* PbAg2Br4 (#12), (010) in-plane biaxial strain of +0.75%: r²SCAN (remark: doubtful: it relaxed to a cell whose proportions differ from the given one's by over 8%) calculated band gap E_g 2.8 eV
* AlCs2AgF6 (#225): HSE06 calculated band gap E_g 5.6 eV
* CaO (burnt lime) (#194): DD-PBE0 calculated band gap E_g 5.8 eV [experiment: CaO (Fm-3m): band gap = 7.03 eV]
* AgCu7 (#225): HSE12s calculated band gap E_g 0.0 eV